Calculated properties

At the r²SCAN+U level, triclinic FeLaPbBaO6 (space group No. 1) shows a mean atomic volume of 13.9 Å³ per atom.